H loss from SiH3CH3* to give SiH2CH3* and H* on the Si-terminated (112) facet of tetragonal-phase MoSi2 already carrying 12.1 O adatoms per nm², 1.24 nm² cell
functional: harmonic transition-state theory on RPBE//rev-vdW-DF2
remark: the surface itself rearranges; the layer has a lower arrangement that the search missed; may include a further rebuilding of the surface
log10 of the forward rate constant in s⁻¹ (200 °C): -2.7
log10 of the forward rate constant in s⁻¹ (300 °C): 0.0
log10 of the forward rate constant in s⁻¹ (400 °C): 1.9
log10 of the backward rate constant in s⁻¹ (300 °C, per site at unit coverages): 1.3

reaction Ru(C6H6)(chd)* → Ru(C6H6)* + chd* on Al-terminated RuAl(100) precovered with 6.2 CH3 per nm², 1.61 nm² cell, chd: 1,3-cyclohexadiene
functional: harmonic transition-state theory on rev-vdW-DF2
remark: this method missed its lab check on clean surfaces' barriers; the path may rise further; only an estimate, as no saddle converged; may be too fast, as any rise to the separated fragments isn't counted; further bonds break past the saddle
log10 of the forward rate constant in s⁻¹ (200 °C): -36.3
log10 of the forward rate constant in s⁻¹ (300 °C): -27.8
log10 of the forward rate constant in s⁻¹ (400 °C): -21.9
log10 of the reaction probability per collision from the gas (300 °C, if the layer doesn't block it): -39.1

reaction RuO(EtCp)* → Ru(EtCp)* + O* on Ru(10-15) precovered with 11.8 O per nm², 1.35 nm² cell
functional: harmonic transition-state theory on RPBE//rev-vdW-DF2
remark: the layer rearranges into a higher form than its reference, and a lower one may exist; the search may have missed a lower arrangement of the layer; may be too fast, as any rise to the separated fragments isn't counted
log10 of the forward rate constant in s⁻¹ (200 °C): -1.6
log10 of the forward rate constant in s⁻¹ (300 °C): 0.9
log10 of the forward rate constant in s⁻¹ (400 °C): 2.7

the reaction SiH2SiH2SiH2* → SiH2SiH2* + SiH2* on Si-terminated Mo5Si3(110)
functional: harmonic transition-state theory on RPBE//rev-vdW-DF2
remark: the saddle has no imaginary mode on a rigid slab
log10 of the forward rate constant in s⁻¹ (200 °C): 3.2
log10 of the forward rate constant in s⁻¹ (300 °C): 4.9
log10 of the forward rate constant in s⁻¹ (400 °C): 6.0
log10 of the backward rate constant in s⁻¹ (300 °C, per site at unit coverages): 6.1

surface step Rh(CH2CHCH2)(CO)2(ads) → Rh(CH2CHCH2)(CO)(ads) + CO(ads) on Al/Rh-terminated RhAl(110) with a preadsorbed C2H5 coverage of 4.0 nm⁻², 1.01 nm² cell
functional: harmonic transition-state theory on rev-vdW-DF2
remark: this method missed its lab check on clean surfaces' barriers; the layer rearranges into a higher form than its reference, and a lower one may exist; may be too fast, as any rise to the separated fragments isn't counted
log10 of the forward rate constant in s⁻¹ (200 °C): 11.6
log10 of the forward rate constant in s⁻¹ (300 °C): 11.8
log10 of the forward rate constant in s⁻¹ (400 °C): 12.0

surface reaction RhCl(ads) → Rh(ads) + Cl(ads) on Rh(100)
functional: harmonic transition-state theory on rev-vdW-DF2
remark: this method missed its lab check on barriers
log10 of the forward rate constant in s⁻¹ (200 °C): 10.5
log10 of the forward rate constant in s⁻¹ (300 °C): 10.8
log10 of the forward rate constant in s⁻¹ (400 °C): 11.0
log10 of the backward rate constant in s⁻¹ (300 °C, per site at unit coverages): 9.1

reaction Ti(N(CH3)2)2Cl2* → Ti(CH3NCH2)(N(CH3)2)Cl2* + H* on Si-terminated C54-TiSi2(111) precovered with 17.6 Ti per nm², 1.36 nm² cell
functional: harmonic transition-state theory on RPBE//rev-vdW-DF2
remark: the program warned about an electronic state; an adsorbed state may be short-lived; it may split as it lands; may be too fast, as any rise to the separated fragments isn't counted
log10 of the forward rate constant in s⁻¹ (200 °C): 6.5
log10 of the forward rate constant in s⁻¹ (300 °C): 7.7
log10 of the forward rate constant in s⁻¹ (400 °C): 8.5

the reaction CH3CCHNCH3* → CH3NCHCCH2* + H* on Al/Cu-terminated θ-CuAl2(101)
functional: harmonic transition-state theory on optB88-vdW//rev-vdW-DF2
remark: the same calculation in rev-vdW-DF2 missed its lab check on barriers; the surface itself rearranges
log10 of the forward rate constant in s⁻¹ (200 °C): 0.9
log10 of the forward rate constant in s⁻¹ (300 °C): 3.1
log10 of the forward rate constant in s⁻¹ (400 °C): 4.6

splitting of chemisorbed Al(C2H5)F into adsorbed Al(C2H5) and a fluorine adatom on Al-terminated Ni2Al3(10-11)
functional: harmonic transition-state theory on optB88-vdW//rev-vdW-DF2
remark: the same calculation in rev-vdW-DF2 missed its lab check on barriers
log10 of the forward rate constant in s⁻¹ (200 °C): 11.2
log10 of the forward rate constant in s⁻¹ (300 °C): 11.5
log10 of the forward rate constant in s⁻¹ (400 °C): 11.6
log10 of the backward rate constant in s⁻¹ (300 °C, per site at unit coverages): 8.9

reaction CN* → C* + N* on Ir(211) precovered with 3.7 CHC per nm², 1.09 nm² cell
functional: harmonic transition-state theory on optB88-vdW//rev-vdW-DF2
remark: the same calculation in rev-vdW-DF2 missed its lab check on clean surfaces' barriers; the barrier may be far too high, as the path may not begin at the reactant's lowest pose; the layer rearranges into a higher form than its reference, and a lower one may exist; the search may have missed a lower arrangement of the layer
log10 of the forward rate constant in s⁻¹ (200 °C): -10.0
log10 of the forward rate constant in s⁻¹ (300 °C): -6.2
log10 of the forward rate constant in s⁻¹ (400 °C): -3.5
log10 of the backward rate constant in s⁻¹ (300 °C, per site at unit coverages): 0.8

Ni(CH2CHCH2)2* → Ni(CH2CHCH2)(CH2CHCH)* + H* on Al-precovered Al/Ni-terminated NiAl(110) (12.8 Al/nm²), 0.94 nm² cell
functional: harmonic transition-state theory on optB88-vdW//rev-vdW-DF2
remark: the same calculation in rev-vdW-DF2 missed its lab check on clean surfaces' barriers; the surface itself rearranges; may be too fast, as any rise to the separated fragments isn't counted
log10 of the forward rate constant in s⁻¹ (200 °C): 4.1
log10 of the forward rate constant in s⁻¹ (300 °C): 5.6
log10 of the forward rate constant in s⁻¹ (400 °C): 6.7
log10 of the reaction probability per collision from the gas (300 °C): 0.0

dissociation of adsorbed Al(CH3CH(CH2)CH3)2I into adsorbed Al(CH3CH(CH2)CH3)2 and adsorbed I on Al-terminated D0₂₃-ZrAl3(110)
functional: harmonic transition-state theory on rev-vdW-DF2
remark: this method missed its lab check on barriers
log10 of the forward rate constant in s⁻¹ (200 °C): 8.4
log10 of the forward rate constant in s⁻¹ (300 °C): 9.3
log10 of the forward rate constant in s⁻¹ (400 °C): 10.0
log10 of the backward rate constant in s⁻¹ (300 °C, per site at unit coverages): 5.5
log10 of the reaction probability per collision from the gas (300 °C): 0.0

surface dissociation step CH3CH(CH3)N* + * → CH3CH(CH2)N* + H* on Co/Si-terminated CoSi2(110)
functional: harmonic transition-state theory on rev-vdW-DF2
remark: this method missed its lab check on barriers
log10 of the forward rate constant in s⁻¹ (200 °C): 1.3
log10 of the forward rate constant in s⁻¹ (300 °C): 3.3
log10 of the forward rate constant in s⁻¹ (400 °C): 4.6
log10 of the backward rate constant in s⁻¹ (300 °C, per site at unit coverages): 6.7

reaction HI* → H* + I* on Si-terminated PtSi(011) (axes b < a < c) precovered with 6.3 I per nm², 1.58 nm² cell
functional: harmonic transition-state theory on RPBE//rev-vdW-DF2
remark: the surface itself rearranges
log10 of the forward rate constant in s⁻¹ (200 °C): -5.9
log10 of the forward rate constant in s⁻¹ (300 °C): -2.9
log10 of the forward rate constant in s⁻¹ (400 °C): -0.8
log10 of the backward rate constant in s⁻¹ (300 °C, per site at unit coverages): 6.0
log10 of the reaction probability per collision from the gas (300 °C, if the layer doesn't block it): -18.2

SiH3Cl* → SiH3* + Cl* on Mo3Si(110), Si-terminated, 3.7 N(CH3)2 nm⁻² precoverage, 1.35 nm² cell
functional: harmonic transition-state theory on r2SCAN+rVV10//rev-vdW-DF2
remark: the same calculation in rev-vdW-DF2 missed its lab check on clean surfaces' barriers; an adsorbed state may be short-lived; the layer rearranges into a higher form than its reference, and a lower one may exist; the search may have missed a lower arrangement of the layer
log10 of the forward rate constant in s⁻¹ (200 °C): 8.3
log10 of the forward rate constant in s⁻¹ (300 °C): 9.1
log10 of the forward rate constant in s⁻¹ (400 °C): 9.6

the reaction Si3H8* → SiH3SiH2* + SiH3* on Ni-terminated δ-Ni2Si(100) (axes b < a < c) precovered with 5.7 CO per nm², 1.05 nm² cell
functional: harmonic transition-state theory on rev-vdW-DF2
remark: this method missed its lab check on clean surfaces' barriers; the layer rearranges into a higher form than its reference, and a lower one may exist; it may split as it lands; the barrier may be too high, as the path starts above the reactants' lowest state
log10 of the forward rate constant in s⁻¹ (200 °C): 1.7
log10 of the forward rate constant in s⁻¹ (300 °C): 3.4
log10 of the forward rate constant in s⁻¹ (400 °C): 4.6